[LAK on r²SCAN geometries] underdense amorphous InGaZnO₄ of density 4.75 g/cm³, Ga atom (neighbours O at 1.82, 1.86, 1.87 and 1.87 Å; nearest metal Ga at 2.85 Å; 4.71 Å from the defect) at an O vacancy (charge +1; the missing O was bonded to 1 In, 1 Ga and 1 Zn; nearest metals Zn at 1.9 Å, In at 2.1 Å, Ga at 2.1 Å, Ga at 3.1 Å and Zn at 3.7 Å) (remark: a learned potential made the glass; this form is never the stable one in HSE06): local s spin magnetization inside the PAW sphere = 0.002 electrons, on-site p spin magnetisation within the PAW radius = 0.004 electrons, d spin density integrated over the atom's PAW sphere = 0.001 electrons